O vacancy near the interface of HfO2/SiO2 on Si(001) (model 2), 0.8 Å into amorphous SiO2 from interface 1, the upper Si(001) face against SiO2 by HISS (remark: one site in one model; shallow levels aren't counted) => thermodynamically stable charge state across the entire band gap of Si 0.00 e
PtSi (Pnma), (100) surface plane, MnP-type structure (b < a < c), 16.8 Å slab relaxed in a 1×1 cell, cleaved between atomic planes 0.81 Å apart, Si-terminated on both sides by DFT (r2SCAN) (remark: in r2SCAN the structure is unstable, or nearly so, even before it's strained) => E_vac − EF 5.1 eV [experiment: PtSi (Pnma): work function 5.4 eV (approximate mid-value of reported values)]
β-Si3N4(0001) with 6.0 NH2 and 6.0 NH per nm², reaction N-H* + N-Si(NH2)3* → (N)2Si(NH2)2* + NH3 (condensation; following N-H* + SiCl4 → N-SiCl3* + HCl and then N-SiCl3* + NH3 → N-SiCl2(NH2)* + HCl and then N-SiCl2(NH2)* + NH3 → N-SiCl(NH2)2* + HCl and then N-SiCl(NH2)2* + NH3 → N-Si(NH2)3* + HCl; the grafted Si is bonded to one NH of the surface), 1.50 nm² cell by r²SCAN+rVV10 => d(Si–N) of the new bond in the product 1.74 Å
wurtzite CdSe (P63mc), Nb on Cd's site, with the pure elements as reservoirs by r²SCAN+rVV10 with HSE06 band edges (remark: not checked against measurements) => formation energy ΔEf with the Fermi level at the center of the bandgap 0.78 eV, most stable charge state with the Fermi level at midgap 1 e
rearranged form of bare monoclinic ZrO2(001), after replacing 0.9 O per nm² by S, reaction O(surface) + H2S(g) → S(surface) + H2O(g), surface area of 1.07 nm² per cell by r²SCAN+rVV10 (remark: not checked against measurements) => coverage-averaged reaction energy, 0 → this coverage -0.37 eV
HfAl3 (I4/mmm), unsupported nanowire of diameter 0.94 nm with its axis along [001], made, D0_22, 36-atom repeat unit (Al27Hf9) by RPBE on rescaled r²SCAN geometries (remark: not checked against measurements; partly reconstructed from the ideal cut; a lower structure may have been missed) => formation energy per atom relative to the parent bulk crystal at 0 K 0.753 eV/atom, excess energy per unit nominal surface area at 0 K 1.62 J/m2
Au (Fm-3m), vacancy-trapped nitrogen, equilibrium vacancies, 1 bar N2, compound formation excluded by DFT (r2SCAN) (remark: not checked against measurements) => log10 of the equilibrium concentration of dissolved N in atoms per host atom at 100 °C -59.5, log10 of the equilibrium concentration of dissolved N in atoms per host atom at 400 °C -34.5, log10 of the equilibrium concentration of dissolved N in atoms per host atom at 800 °C -22.7
CH2CH2OH* on Cl-precovered Mo(110), 8.9 Cl nm⁻², in-plane cell area 1.12 nm² by rev-vdW-DF2 (remark: the layer rearranges into a higher form than its reference, and a lower one may exist) => smallest bond length between C of the adsorbate and Mo of the surface 2.35 Å, smallest bond length between H of the adsorbate and Mo of the surface 2.11 Å, smallest bond length between O of the adsorbate and Mo of the surface 2.15 Å, largest C-H bond length inside the adsorbate 1.13 Å, C–C bond length in the adsorbate 1.52 Å, r(C–O) within the adsorbate 1.45 Å
CoSi2(111)/3C-SiC(111) coincidence interface (Si/Si termination) containing interstitial C, 1.10 nm² of interface per solute atom, surface cell ratio 9:13, relative rotation 13.9°, residual SiC strain 1.5% / 1.5% by DFT (r2SCAN) (remark: not checked against measurements; an idealized interface, with no sites tried inside the SiC; it's nearly two separate defects in one place; on the faces it's nearly two separate defects) => free-surface segregation energy from its most stable form, which pushes one Co off its site into an interstice, in bulk CoSi2 (negative if bound) (solute on the CoSi2 fracture surface) -1.29 eV
chlorinated monoclinic HfO2(-111), with 9.2 Cl per nm², reaction Hf(OiPr)2* + 2 Cl* → Hf vacancy + HfCl2(OiPr)2(g) at a top Hf atom (originally bonded to 4 O and 3 Cl), 1.31 nm² cell by HSE06-D3(BJ)//r²SCAN+rVV10 (remark: not checked against measurements; includes the strain of a crowded layer; may include a rearrangement of the surface) => energy change on desorption of the etch product 2.37 eV
low-density amorphous InGaZnO4 (4.75 g/cm³), metal with a share of the trapped electrons at interstitial H (charge -1; with two electrons trapped on metals) by DFT (r2SCAN) (remark: such values missed their lab check; a learned potential made the glass; some sites may ionize in a larger cell; some sites aren't minima in HSE06; some sites include a lasting rearrangement of the glass; most sites are probably less stable than at charge +1) => mean absolute ⁶⁷Zn NQCC (C_Q) across 8 sites where that atom is Zn 27.6 MHz, smallest magnitude of C_Q = e²qQ/h for ⁶⁷Zn among 8 sites where the species is Zn 16.3 MHz, ⁶⁷Zn NMR quadrupolar coupling magnitude abs(C_Q), highest of 8 Zn sites 42.3 MHz, spread (1 s.d.) in the absolute value of the nuclear quadrupole coupling constant C_Q of ⁶⁷Zn among 8 sites where the atom is zinc 9.3 MHz
Hf (P63/mmc), Al substituting for Hf at the I2 intrinsic stacking fault on (0001) by PBEsol on r²SCAN geometries (remark: not checked against measurements) => segregation energy at the site closest to the fault plane (negative = bound) -0.250 eV